Simulation summary

With PET-MAD-S 1.6 (machine-learned potential), we obtain for Sc₂Ca₂CAs₂ in P6̄m2 (+2.4% uniaxial strain along [0001]) a lowest zone-centre optic mode frequency (negative when imaginary) of 70.20 cm^-1.
Calculations on InBP₂ in P4̄m2 with LDA yield a lowest zone-centre optic mode frequency (negative when imaginary) of 120.2 cm^-1.